First-principles data

When Cu₅Ni (space group Amm2) is calculated with r2SCAN meta-GGA, the color coordinate L* is 85, the redness (a*) is 1, the CIELAB yellow-blue coordinate b* is 4 and the CIELAB chroma C* is 4.

When AsBi₃Pd₄Sr₂ (space group P4̄m2) is calculated with r2SCAN meta-GGA, the color coordinate L* is 74, the redness (a*) is 10, the CIELAB yellow-blue coordinate b* is 18 and the CIELAB chroma C* is 21.

We ran r2SCAN meta-GGA on AsCuGeZr (space group P4/nmm) and found that its color coordinate L* is 76, its redness (a*) is -3, its CIELAB yellow-blue coordinate b* is 2 and its CIELAB chroma C* is 4.

We ran r2SCAN meta-GGA on La₂MgSr (space group Immm) and found that its color coordinate L* is 84, its redness (a*) is -2, its CIELAB yellow-blue coordinate b* is 6 and its CIELAB chroma C* is 6.

We ran r2SCAN meta-GGA on CaInSn₄ (space group Cmmm) and found that its color coordinate L* is 90, its redness (a*) is -1, its CIELAB yellow-blue coordinate b* is 1 and its CIELAB chroma C* is 1.

When Ga₂NiRh (space group P4/mmm) is calculated with r2SCAN meta-GGA, the color coordinate L* is 72, the redness (a*) is 3, the CIELAB yellow-blue coordinate b* is 1 and the CIELAB chroma C* is 3.

When CuMgPdPt (space group Pmmm) is calculated with r2SCAN meta-GGA, the color coordinate L* is 82, the redness (a*) is -2, the CIELAB yellow-blue coordinate b* is 1 and the CIELAB chroma C* is 2.

We ran r2SCAN meta-GGA on Ag₁₂Al₆Ga (space group R3̄) and found that its color coordinate L* is 88, its redness (a*) is 1, its CIELAB yellow-blue coordinate b* is 3 and its CIELAB chroma C* is 3.

When Bi₂CuPt₇Sb₂ (space group I4/mmm) is calculated with r2SCAN meta-GGA, the color coordinate L* is 83, the redness (a*) is 2, the CIELAB yellow-blue coordinate b* is 4 and the CIELAB chroma C* is 5.

We ran r2SCAN meta-GGA on Pd2SnSb (space group Pmma) and found that its color coordinate L* is 86, its redness (a*) is -4, its CIELAB yellow-blue coordinate b* is 11 and its CIELAB chroma C* is 11.

We ran r2SCAN meta-GGA on AgMgZn₃ (space group P2₁/m) and found that its color coordinate L* is 88, its redness (a*) is -1, its CIELAB yellow-blue coordinate b* is -1 and its CIELAB chroma C* is 2.

When Ag₂Mg₃Sn (space group P4/mmm) is calculated with r2SCAN meta-GGA, the color coordinate L* is 93, the redness (a*) is 0.00, the CIELAB yellow-blue coordinate b* is 4 and the CIELAB chroma C* is 4.

We ran r2SCAN meta-GGA on ordered Ba₀.₅Sr₀.₅Pt (space group P6̄m2) and found that its color coordinate L* is 61, its redness (a*) is 3, its CIELAB yellow-blue coordinate b* is -9 and its CIELAB chroma C* is 9.

We ran r2SCAN meta-GGA on Ge₂PtRb (space group Cmcm) and found that its color coordinate L* is 73, its redness (a*) is -5, its CIELAB yellow-blue coordinate b* is 8 and its CIELAB chroma C* is 10.

We ran r2SCAN+rVV10 on Ba₂SSi (space group Cmcm) and found that its color coordinate L* is 60, its redness (a*) is 1, its CIELAB yellow-blue coordinate b* is -3 and its CIELAB chroma C* is 3.

We ran r2SCAN meta-GGA on Ag₄Mg₅Ni (space group P4/mmm) and found that its color coordinate L* is 87, its redness (a*) is 0.00, its CIELAB yellow-blue coordinate b* is -6 and its CIELAB chroma C* is 6.